## rhenium volume diffusion in crystalline fcc iridium
PBEsol results
remark: the same calculation in r2SCAN missed its lab check
energy of the substitutional Re above the most stable state of Re there: 0.00 eV